Computed values

crystal; symmetry; case; functional; remark; result
GaAl3P4; P-43m; platinum interstitial (Pt_i), an ordered alloy; r2SCAN; -; "d_min(Pt–P), q = +2 2.17 angstrom; d_min(Pt–P), q = +1 2.25 angstrom"
reaction MoCp(CO)2(NO)* + H* → Mo(CO)2(NO)* + CpH* on Mo(321) precovered with 10.8 H per nm²; -; 1.67 nm² cell; RPBE//rev-vdW-DF2; "an adsorbed state may be short-lived; the layer rearranges into a higher form than its reference, and a lower one may exist; only an estimate, as no saddle converged; further bonds break past the saddle"; activation energy relative to the separately adsorbed reactants 2.68 eV